Computed values

r²SCAN+U predicts that O₅V₂ [P2₁/c, monoclinic] (element: O) has a formation energy of a surface O vacancy of 1.61 eV.